First-principles data

1. Ga4TeSeS2 [P3m1], Bi substituting for Se, 1 in 4: PET-OMat-S (machine-learned potential) (remark: doubtful: it includes the strain energy of another functional's geometry) energy of substitution 2.14 eV
2. Sn2CGe [Cm, monoclinic], B-on-Sn substitution (next to 1 C), substituted fraction x = 1/18: SevenNet-l3i5 (machine-learned potential) energy of substitution -0.25 eV
3. ordered WS1.5Se0.5 [P3m1, trigonal], P-on-S substitution (site 3 of 3), substituted fraction x = 1/12: r2SCAN meta-GGA (remark: doubtful: it includes the strain energy of another functional's geometry) energy of substitution 1.74 eV
4. Ta3ZrHf2N6 [P3m1, trigonal], P-on-N substitution (site 6 of 6), substituted fraction x = 1/24: DFT (PBEsol) energy of substitution 3.72 eV
5. Nb3ZrC4 [R-3m, rhombohedral], Ti-on-Zr substitution, substituted fraction x = 1/4: r2SCAN meta-GGA energy of substitution 0.19 eV
6. Zr2CSn MAX phase, N-on-C substitution, substituted fraction x = 1/8: DFT-LDA (remark: doubtful: it includes the strain energy of another functional's geometry) energy of substitution -2.36 eV
7. TiAl3 (titanium trialuminide) [C2/m, monoclinic], Hf-on-Ti substitution, substituted fraction x = 1/6: PW91 (remark: doubtful: it includes the strain energy of another functional's geometry) energy of substitution 0.22 eV
8. chalcopyrite BeSnAs2 [I-42d], Ge substituting for Sn, 1 in 8: PET-OMat-S (machine-learned potential) energy of substitution 0.15 eV
9. double perovskite NbScBa2O6 [Fm-3m, cubic], Sr-on-Sc substitution, substituted fraction x = 1/4: DFT (PBEsol) energy of substitution 5.83 eV
10. NbSiAs [P4/nmm, tetragonal], Cu-on-Si substitution, substituted fraction x = 1/8: DFT (PBEsol) (remark: doubtful: it includes the strain energy of another functional's geometry) energy of substitution 1.08 eV
11. hexagonal molybdenum disilicide, Zr-on-Mo substitution, substituted fraction x = 1/9: DFT (PBEsol) energy of substitution 0.16 eV
12. Ge3Si2C [Cm, monoclinic], As-on-Ge substitution (next to 1 C), substituted fraction x = 1/18: DFT (PBEsol) energy of substitution 0.46 eV